Simulation summary

formula  symmetry  theory  electron mass within layers [m_e]  electron density of states mass [m_e]  effective density of conduction states at 300 K [per cm³]  distance to the next conduction band [eV]  hole mass [m_e]  hole mass within layers [m_e]
C8H6Cl2HgN4  P2/c  r²SCAN+rVV10  3.6  4.1  2.1e+20  0.00  2.2  1.5